At the r2SCAN ΔSCF on r2SCAN+rVV10 geometries level, a surface Mo atom (bonded to H and 10 Mo, and to C of the adsorbate; level with the adsorbate-free surface's top heavy atom) beside reacted Hf(MeCp)2Me(OMe) (rearranged) on bare Mo(110) (coverage 0.65 per nm²) (remark: its lab check passed, but had no case like this; other products may be lower) shows a Mo 3d5/2 BE (vs. EF, one-point calibration to experiment) of 227.74 eV, a Mo 3d5/2 binding energy shift relative to the substrate peak of -0.16 eV, a Mo 3d5/2 BE shift from the substrate line (initial-state part only) of -0.05 eV and a final-state contribution to the Mo 3d5/2 core-level shift relative to the substrate peak of -0.11 eV.

At the r2SCAN level, the (Ca_Hf + v_O) complex in monoclinic HfO2 in P21/c, No. 14 (charge -2, on the O site with 3 Hf at 2.04 to 2.14 Å, atom: Ca with 6 O at 2.20 to 2.46 Å, part of the defect) (remark: the vacancy's electrons may be shared out unevenly) shows a QTAIM atomic charge of Ca in the ground state of 1.52 e.

According to PBEsol, the band of the antisymmetric Si-O stretch of O bonded to two Si (one mode per cell) at the reacting site before the step O-SiMe3* + [AlMe2(OiPr)]2 → O-Al2Me3(OiPr)2* + SiMe4 (earlier: SiMe3(NMe2) binds at O-H and loses NMe2 as HNMe2) on SiO2(101) (α-cristobalite, 4.9 single silanols/nm²) (1.6 nm² cell) has an average length of the bonds undergoing the stretching vibration of 1.637 Å.

According to r2SCAN, a Zn atom (bonded to 4 O; 3.21 Å from the defect) at an O vacancy (charge +2; the missing O was bonded to 1 Ga and 3 Zn; nearest metals Zn at 2.0 Å, Zn at 2.1 Å, Zn at 2.1 Å, Ga at 2.5 Å and Zn at 3.2 Å) in amorphous In-Ga-Zn oxide (In:Ga:Zn = 1:3:6) (remark: such values missed their lab check; a learned potential made the glass) has a ⁶⁷Zn C_Q of 19.2 MHz and an electric-field-gradient (EFG) asymmetry η of 0.55.

At the PBEsol level, the open step along [11-2] on the Ti-ended (111) surface of TiN in Fm-3m (unreconstructed, one layer high, from the vicinal (153) surface with terraces 4.5 Å wide, second lowest-energy edge termination in PBEsol at midway chemical potentials, whose least coordinated atom is Ti with 2 neighbours, stoichiometric, for the Ti atom with 4 neighbours within 2.53 Å) shows a z − z_bulk (z along the outward normal of the vicinal surface) of -0.10 Å, an average change from bulk in the lengths of bonds to neighboring atoms of -2.0 % and a mean energy of the filled d states (EF set to zero) of -2.86 eV.

According to RPBE-D3(0) on r2SCAN+rVV10 geometries, one Ne atom interacting with a free-standing 1H-MoSe2 monolayer containing one V_Se on its top face (remark: r2SCAN+rVV10 missed its lab check on the few such cases measured) has an upper-side physisorption binding energy, negative if binding is favourable of -0.056 eV.

According to HSE06, Ru on Al's site in GaAl3P4 in P-43m (an ordered alloy) (remark: less sure for a partly filled d or f shell) has a donor level (0/1+) above Ev of 1.05 eV, a donor level (0/1+) below Ec of 1.26 eV, an acceptor level (1-/0) above Ev of 1.73 eV and an acceptor level (1-/0) below Ec of 0.57 eV.

At the r2SCAN+rVV10 level, the etch step (*Ge)2(*GeH)Ge• + CF4(g) → (*Ge)2(*GeH)GeF + CF3(g) (the dangling bond taking F from CF4) on (2×1)-reconstructed Ge(100) surface with each dimer atom capped by a single H (1.28 nm² cell) (remark: its k-points omit Γ, so the gap may be too wide) shows a vacuum-aligned lowest unoccupied level of the product slab, free of gaseous products of -3.83 eV.

At the r2SCAN level, decohesion between adjacent (110) planes in CaO in Fm-3m, No. 225 (cut between atomic planes 1.69 Å apart, with Ca and O outermost on both sides) shows a bonds cut per unit area of the cleavage plane of 24.6 per nm² and an elastic stiffness C′_33 (x′_3 along the plane normal) of 225 GPa.

At the HSE06 level, the point defect Cr_B in BN in F-43m, No. 216 (net spin 2 μB at charge +1 and 3 μB at charge 0) shows a mass-weighted lattice relaxation ΔQ between the +1 and 0 charge states of 1.00 amu^½ Å and a ΔR_max between charge states +1 and 0 of 0.11 Å.

At the PBEsol on HSE06 geometries level, the point defect Mo_i in 4H-SiC (4H polytype, charge +1, spin 1/2, about C3v symmetry, nucleus: Si with 4 C at 1.78 to 2.06 Å and 1 Mo at 2.19 Å, 2.19 Å from the atom with the most spin, mean of 3 alike) shows a local spin population from Voronoi analysis of 0.020 electrons.

At the r2SCAN+rVV10 level, lanthanum and tungsten co-doped Hf0.5Zr0.5O2, antipolar orthorhombic phase (Pbca), at 6.25% and 3.12% of cation sites, respectively (stress-free, one quasi-random Zr15Hf14La2WO64 cell) shows an average effective coordination number of W of 6.5, an average bond length of W of 1.979 Å, an average effective coordination number of O of 3.3 and an average bond length of O of 2.138 Å.

According to LAK on r2SCAN geometries, an O atom (bonded to 2 In and 1 Ga; 3.95 Å from the defect) at interstitial H (charge -1; as H on metal; nearest metals Ga at 1.5 Å, In at 2.0 Å, In at 2.8 Å, Ga at 3.1 Å and In at 3.5 Å) in In-Ga-O in the amorphous phase (In:Ga at. ratio 1:1) (remark: such values missed their lab check; a learned potential made the glass; usually not the lowest form at this charge) has a ¹⁷O quadrupole coupling constant (C_Q) of -4.31 MHz.

According to optB88-vdW//rev-vdW-DF2, the N2H4* → 2 NH2* step on Ru(10-15) bearing an adlayer of 8.9 NH/nm² (1.35 nm² cell) (remark: not checked against measurements) has a ΔrE for separately adsorbed species of -2.12 eV.

At the r2SCAN+rVV10 level, a Cl atom (bonded to Zr, and to 2 Co of the surface; one of 2 alike) of intact adsorbed ZrCl4 on bare Co(0001) (coverage 1.19 per nm²) shows a chlorine–zirconium bond length of 2.54 Å, a length of the shortest bond from chlorine to surface cobalt of 2.53 Å, a maximum bond length r_max(Cl–Co_surf) of 2.54 Å and a height relative to the topmost heavy atom of the surface before adsorption of 2.3 Å.

According to HSE06-D3(BJ)//r2SCAN+rVV10, the etch step (*Si)2(*SiH)Si• + IF5(g) → (*Si)2(*SiH)SiF + IF4(g) (the dangling bond taking F from IF5) on (2×1)-reconstructed Si(100) surface with each dimer atom capped by a single H (1.18 nm² cell) (remark: not checked against measurements; other bonds change too) has an energy of reaction for infinitely separated reactants and products of -1.74 eV, an E(adsorbed products) − E(separated reactants) of -3.28 eV and a desorption energy E_des of the volatile product of 1.54 eV.

At the LDA on r2SCAN+rVV10 geometries level, a Pca2_1 Hf0.5Zr0.5O2 (101) slab in vacuum (8 cation layers) (polar axis c, Hf and Zr in alternate planes, with 1 × (F⁻ added on the positive face and O replaced by F on the negative face) per 37 Å² cell) (remark: not checked against measurements; the bare film is only metastable) shows an energy change ΔE on adding charges to the faces of the bare film by uptake of HF and loss of H2O (per pair, negative when favoured) of -3.916 eV.

At the B3LYP-D4/C-PCM level, the second intermediate in the aqueous cleavage of the Sn-O bond of Sn(OH)3-OIn(OH)2(H2O) (a cluster model of an oxide of In, Ga, Zn or Sn, such as IGZO or ITO) by HF with H3O⁺ (3 further explicit waters, etchant at 1 mol/L, its parts already together, a path on which the metal first binds the new group; at this point: with the bond whole and a new group other than water on the metal) shows a length of the Sn–O bond to the leaving group of 2.477 Å, a d(Sn–F) of the new bond of 2.019 Å and an angle between the newly formed bond and the leaving-group bond of 79 degrees.

At the optB88-vdW level, Sb2Te3 in R-3m (tetradymite structure, in tension along [10-10], other stresses relaxed) (remark: the same calculation in r2SCAN+rVV10 missed its lab check; in r2SCAN+rVV10 an instability sets in before the peak) shows an ideal tensile strength σ_ideal at the first Cauchy stress maximum of 5.63 GPa.

At the PBEsol ΔSCF on r2SCAN+rVV10 geometries level, an N atom (in a molecule with no bond to the surface; bonded to 2 C and Ta; N-C 1.44 to 1.45 Å, N-Ta 2.03 Å; one of 4 alike) of intact adsorbed Ta(NMe2)5 on hydroxyl-terminated α-Al2O3(0001) at a bridging OH coverage of 15.3 nm⁻² (coverage 0.73 per nm²) (remark: not checked against measurements) shows a ΔBE(N 1s) referenced to N with 2 C neighbors and one Ta neighbor in gaseous Ta(NMe2)5, 4-atom average of -0.80 eV.

At the LAK on r2SCAN geometries level, wurtzite CdSe (P63mc) with In on 1.39% of the Cd sites (2.4×10²⁰ cm⁻³) (periodic array of neutral dopants, at the undoped r2SCAN+rVV10 lattice, no spin-orbit coupling) (remark: the same calculation in HSE06 missed its lab check) shows a theoretical Eg(doped) − Eg(undoped), taken between host-like band edges of -0.033 eV.

According to r2SCAN-D4//ωB97X-D3(BJ), the gas-phase dissociative ionization e⁻ + Ti(NMe2)3(OSiH3) → Ti(NMe2)3 + SiH3O⁺ (rearranged) + 2 e⁻ (remark: not checked against measurements) has a thermodynamic energy threshold E_thr at 0 K of 11.77 eV.

According to HSE06 on r2SCAN geometries, an O atom (bonded to 2 In and 2 Ga; 2.90 Å from the defect) at an O vacancy holding two H (charge +2; as one H on metal and a hydroxyl; the missing O was bonded to 2 In and 1 Zn; nearest metals In at 1.8 Å, Zn at 2.5 Å, Zn at 2.7 Å, In at 2.8 Å and Zn at 3.2 Å) in amorphous In-Ga-Zn oxide (In:Ga:Zn = 2:1:2) (remark: such values missed their lab check; a learned potential made the glass; the structure isn't a minimum in HSE06; includes a lasting rearrangement of the glass) has a ¹⁷O quadrupole coupling constant (C_Q) of 2.61 MHz.

According to r2SCAN ΔSCF on r2SCAN+rVV10 geometries, a surface Mg atom (bonded to 5 O, and to N of the adsorbate; 0.1 Å above the adsorbate-free surface's top heavy atom) beside intact adsorbed SiH3(NMe2) on bare MgO(100) surface (coverage 0.71 per nm²) (remark: its lab check passed, but had no case like this; its calibration, in a metal, may not carry over) has a Mg 2p3/2 binding energy (referenced to the vacuum level of the adsorbate-free surface, calibrated to one measured line) of 53.77 eV.